First-principles data

r2SCAN+rVV10 predicts that CePt2In6Sn in I4/mmm has an average volume per atom of 23.1 Å³/atom.
r2SCAN+rVV10 predicts that GdMgNi3B in P6/mmm has an average volume per atom of 13.6 Å³/atom.